With DFT (PBEsol), we obtain for a neutral Li interstitial in anti-CdCl2-type Cs2O [R-3m] (36-atom cell) (remark: doubtful) a total spin moment ms of the cell of 0.000 μB and a highest spin moment of any atom of 0.000 μB.
Calculations on tantalum incorporated on the magnesium sublattice in α-dimagnesium tricarbide (1 out of 16) with DFT (PBEsol) (remark: doubtful) yield a total spin moment ms of the cell of 0.126 μB and a highest spin moment of any atom of 0.025 μB.
With DFT (PBEsol), we obtain for cobalt incorporated on the copper sublattice in stannite-type copper zinc tin sulfide (1 out of 8) a total spin moment ms of the cell of 2.073 μB and a highest spin moment of any atom of 1.689 μB.
Calculations on a neutral titanium vacancy in orthorhombic calcium titanium oxide (CaTiO3) [Imma, No. 74] (supercell size: 40 atoms) with DFT (PBEsol) (remark: doubtful: the moment doesn't fit the electron count, so bands are partly filled on this k-mesh) yield a total spin moment ms of the cell of 3.778 μB and a highest spin moment of any atom of 0.451 μB.
With SOGGA, we obtain for gallium incorporated on the silicon sublattice (next to 6 Ca and 3 Sr) in trigonal SrCaSi [P31m, No. 157] (1 out of 9) (remark: doubtful) a total spin moment ms of the cell of 0.221 μB and a highest spin moment of any atom of 0.008 μB.
Calculations on zinc incorporated on the silicon sublattice (site 1 of 2) in coesite (silicon dioxide) (1 out of 8) with DFT (PBEsol) yield a total spin moment ms of the cell of 2 μB and a highest spin moment of any atom of 0.312 μB.
Calculations on Zr substituting for W in ZnWO4 [P2/c] (1 in 8) with DFT (PBEsol) yield a total spin moment ms of the cell of 2 μB and a highest spin moment of any atom of 0.228 μB.
Calculations on platinum incorporated on the calcium sublattice in cubic pyrochlore calcium pyrotantalate (1 out of 8) with hybrid DFT (HSE06) yield a total spin moment ms of the cell of 2 μB.
With DFT (r2SCAN), we obtain for a neutral aluminum vacancy (site 2 of 3) in monoclinic ordered In0.4Al0.6P [Cm, No. 8] (supercell size: 30 atoms) (remark: doubtful: the moment doesn't fit the electron count, so bands are partly filled on this k-mesh) a total spin moment ms of the cell of 2.757 μB and a highest spin moment of any atom of 0.319 μB.
With HSEsol, we obtain for cadmium incorporated on the manganese sublattice in θ-manganese mononitride [I4/mmm, No. 139] (1 out of 16) a total spin moment ms of the cell of 5.276 μB and a highest spin moment of any atom of 3.743 μB.
Calculations on a neutral Na vacancy (8-fold site) in Na3AlF6 [P21/c] (40-atom cell) with DFT (r2SCAN) yield a total spin moment ms of the cell of 1 μB and a highest spin moment of any atom of 0.110 μB.
With DFT-LDA, we obtain for Pb substituting for V in Ca3VN3 [Cmcm] (1 in 4) a total spin moment ms of the cell of 0.942 μB and a highest spin moment of any atom of 0.562 μB.
With DFT-LDA, we obtain for tellurium incorporated on the magnesium sublattice in karrooite (magnesium dititanate) (1 out of 6) (remark: doubtful: the moment doesn't fit the electron count, so bands are partly filled on this k-mesh) a total spin moment ms of the cell of 0.538 μB and a highest spin moment of any atom of 0.071 μB.
Calculations on Au substituting for Si in chalcopyrite MgSiAs2 [I-42d] (6.25% Au) with r²SCAN+D3(BJ)-ATM (remark: doubtful: the moment doesn't fit the electron count, so bands are partly filled on this k-mesh) yield a total spin moment ms of the cell of 0.500 μB and a highest spin moment of any atom of 0.056 μB.
With r²SCAN+D3(BJ), we obtain for Nb substituting for Zr in MgZrF6 [Fm-3m] (1 in 4) a total spin moment ms of the cell of 1 μB and a highest spin moment of any atom of 0.611 μB.
With SOGGA, we obtain for Sn substituting for As (site 3 of 3) in Al6P2As3Sb [P3m1] (1 in 9) (remark: doubtful) a total spin moment ms of the cell of 0.218 μB and a highest spin moment of any atom of 0.033 μB.